Simulation summary

PBEsol predicts that Pt$_{\mathrm{Co}}$ in hexagonal Ru$_2$IrCo (P$\bar{6}$m2) (25% Pt-doped) (remark: doubtful) has a M$_{tot}$ per cell of 2.408 Bohr magnetons.

r2SCAN+rVV10 gives Br$_{\mathrm{Te}}$ (site 2 of 6) in trigonal Be$_3$CdZn$_2$Te$_6$ (P3m1) (site fraction 1/24) (remark: doubtful: the moment doesn't fit the electron count, so bands are partly filled on this k-mesh) a M$_{tot}$ per cell of 0.557 Bohr magnetons and a largest local magnetic moment (spin contribution) of 0.041 Bohr magnetons.

PBEsol predicts that Ti$_{\mathrm{Ga}}$ in chalcopyrite copper thiogallate (I$\bar{4}$2d) (25% Ti-doped) has a M$_{tot}$ per cell of 1 Bohr magnetons and a largest local magnetic moment (spin contribution) of 0.704 Bohr magnetons.

PBEsol predicts that In$_{\mathrm{As}}^{0}$ (site 7 of 7) in monoclinic In$_2$Al$_5$As$_7$ (Cm) (cell size N$_{atoms}$ = 42) (remark: doubtful) has a M$_{tot}$ per cell of 0.460 Bohr magnetons and a largest local magnetic moment (spin contribution) of 0.051 Bohr magnetons.